Computed values

When AlGa5N6 in P3m1, trigonal is calculated with DFT (PBEsol), the a is 3.170 Å and the c lattice constant is 15.46 Å.